First-principles data

Calculations on alpha-cesium lead trichloride (-1% (001) biaxial strain) with r²SCAN yield a calculated VBM–CBM gap of 2.31 eV.
With r²SCAN, we obtain for GaAl4N2P3 (R3m) (on the lattice of GaAl4N2As3) a mean nearest-neighbour distance of 2.145 Å and a ⟨d⟩ from the P site to its 4 NNs of 2.349 Å.
Calculations on Fe6C3N2 (R-3m) (at 6 GPa) with PBEsol yield a D(E) averaged from about 0.4 eV below to about 0.4 eV above E_F of 0.758 states/eV per atom.
Calculations on FePtPdCu (F-43m) with r²SCAN yield a D(E) averaged from about 0.2 eV below to about 0.2 eV above E_F of 0.569 states/eV per atom, an average Fermi velocity of 4.125 10⁵ m/s, a near-E_F spin polarization of -61.94 % and a highest spin magnetic moment among all atomic sites of 3.465 μ_B.